Computed values

ScCrPd<sub>14</sub> (P4/mmm)
functional: r2SCAN meta-GGA
formation energy: -0.26 eV atom⁻¹

AcAgS<sub>2</sub> (P-42<sub>1</sub>m)
functional: r2SCAN+rVV10
formation energy: -1.59 eV atom⁻¹

NbPdSi (P21/m)
functional: r2SCAN meta-GGA
formation energy: -0.68 eV atom⁻¹

Ca<sub>6</sub>PdAg<sub>5</sub> (Cmmm)
functional: r2SCAN meta-GGA
formation energy: -0.34 eV atom⁻¹